First-principles data

Task: estimate the DFT (r2SCAN) result for W2MoCrC4 (space group Pmm2) (Pmm2 order with 44% unlike pairs).
Answer: atomic volume 10.0 Å3/atom